First-principles data

Compound & Space group & System & Method & Remark & Result \\
\hline
Al$_{1.5}$Sc$_{0.5}$O$_3$ & R-3c & chemically disordered alloy & DFT (r2SCAN) & - & ΔH$_{mix}$ 63.6 meV/atom; regular-solution interaction parameter 0.848 eV per shared site; density 3.97 g/cm^3; relative volume deviation from Vegard's law 0.5 % \\
V3Se2Te2 & C2/m & random alloy & DFT (r2SCAN) & - & ΔH$_{mix}$ 27.6 meV/atom; regular-solution interaction parameter 0.193 eV per shared site; spin magnetisation per atom 0.00 μB/atom; density 6.14 g/cm^3; relative volume deviation from Vegard's law 0.0 % \\
Sb1.25Cr0.75S3 & P1 & random alloy & r2SCAN+rVV10 & The cell didn't keep the structure that is given, since its atoms moved up to 1.1 Å from their sites, so its values are those of a distorted form & ΔH$_{mix}$ 37.8 meV/atom; regular-solution interaction parameter 0.403 eV per shared site; spin magnetisation per atom 0.45 μB/atom; density 4.30 g/cm^3; relative volume deviation from Vegard's law -1.7 % \\
TaCrAlC & P6$_3$/mmc & chemically disordered alloy & DFT (r2SCAN) & - & ΔH$_{mix}$ 57.5 meV/atom; regular-solution interaction parameter 0.460 eV per shared site; density 8.62 g/cm^3; relative volume deviation from Vegard's law 3.0 % \\
Sr$_{1.9}$Ba$_{1.1}$V$_2$O$_8$ & R-3m & chemically disordered alloy & DFT (r2SCAN) & The cell didn't keep the structure that is given, since the atoms of one kind of site moved 0.17 Å together, so its values are those of a distorted form & ΔH$_{mix}$ 8.0 meV/atom; regular-solution interaction parameter 0.149 eV per shared site; density 4.74 g/cm^3; relative volume deviation from Vegard's law 0.3 % \\
Bi$_4$Ge$_{0.2}$Sn$_{0.8}$Te$_7$ & P-3m1 & chemically disordered alloy & r2SCAN+rVV10 & - & ΔH$_{mix}$ 1.4 meV/atom; regular-solution interaction parameter 0.105 eV per shared site; density 7.43 g/cm^3; relative volume deviation from Vegard's law 0.0 % \\
TiTe$_{0.476}$Se$_{1.524}$ & P-3m1 & chemically disordered alloy & r2SCAN+rVV10 & - & ΔH$_{mix}$ 7.3 meV/atom; regular-solution interaction parameter 0.060 eV per shared site; density 5.38 g/cm^3; relative volume deviation from Vegard's law 1.3 % \\
V0.125Ge0.875O2 & P42/mnm & random alloy & r2SCAN+U & - & ΔH$_{mix}$ -0.3 meV/atom; regular-solution interaction parameter -0.009 eV per shared site; spin magnetisation per atom 0.04 μB/atom; density 6.02 g/cm^3; relative volume deviation from Vegard's law 0.0 % \\
Ba$_{0.5}$Sr$_{1.5}$In$_2$O$_5$ & Ima2 & chemically disordered alloy & DFT (r2SCAN) & - & ΔH$_{mix}$ 3.0 meV/atom; regular-solution interaction parameter 0.073 eV per shared site; density 5.89 g/cm^3; relative volume deviation from Vegard's law 0.1 % \\
Sr$_{0.75}$Ca$_{0.25}$V$_3$O$_7$ & Pnma & chemically disordered alloy & r2SCAN+U & - & ΔH$_{mix}$ 2.3 meV/atom; regular-solution interaction parameter 0.133 eV per shared site; spin magnetisation per atom 0.00 μB/atom; density 3.81 g/cm^3; relative volume deviation from Vegard's law -0.5 % \\
Fe$_{0.75}$Mn$_{0.25}$Si & P2$_1$3 & chemically disordered alloy & DFT (r2SCAN) & - & ΔH$_{mix}$ -4.6 meV/atom; regular-solution interaction parameter -0.049 eV per shared site; spin magnetisation per atom 0.65 μB/atom; density 6.24 g/cm^3; relative volume deviation from Vegard's law -0.4 % \\
Bi$_{1.917}$V$_{0.083}$Te$_3$ & R-3m & chemically disordered alloy & r2SCAN+rVV10 & - & ΔH$_{mix}$ 3.5 meV/atom; regular-solution interaction parameter 0.219 eV per shared site; spin magnetisation per atom 0.03 μB/atom; density 7.54 g/cm^3; relative volume deviation from Vegard's law 0.2 % \\
ZrTe$_{0.481}$Se$_{1.519}$ & P-3m1 & chemically disordered alloy & r2SCAN+rVV10 & - & ΔH$_{mix}$ 8.9 meV/atom; regular-solution interaction parameter 0.073 eV per shared site; density 5.53 g/cm^3; relative volume deviation from Vegard's law 1.6 % \\
Cu2ZnSn0.5Ge0.5S4 & Pmn21 & random alloy & DFT (r2SCAN) & - & ΔH$_{mix}$ 3.7 meV/atom; regular-solution interaction parameter 0.119 eV per shared site; density 4.51 g/cm^3; relative volume deviation from Vegard's law 0.1 % \\
Ca0.625Sr0.375V4O9 & P4/n & random alloy & r2SCAN+U & - & ΔH$_{mix}$ 1.7 meV/atom; regular-solution interaction parameter 0.103 eV per shared site; spin magnetisation per atom 0.00 μB/atom; density 3.81 g/cm^3; relative volume deviation from Vegard's law -0.6 % \\
CaAu$_{0.5}$Cu$_{0.5}$In$_2$ & Cmcm & chemically disordered alloy & DFT (r2SCAN) & - & ΔH$_{mix}$ 2.5 meV/atom; regular-solution interaction parameter 0.040 eV per shared site; density 7.25 g/cm^3; relative volume deviation from Vegard's law 0.1 % \\